Computed values

At the r2SCAN meta-GGA level, monoclinic MoNi$_2$Rh$_6$ in C2/m, No. 12 shows a shortest Mo–Rh distance of 2.59 Å, a shortest Ni–Rh distance of 2.61 Å and a NN Rh–Rh separation of 2.63 Å.